compound  space group  functional  bulk modulus [GPa]
orthorhombic Sc4GeTe3  Cmmm  r2SCAN meta-GGA  69
orthorhombic Na2ZnS2  Ibam  r2SCAN meta-GGA  36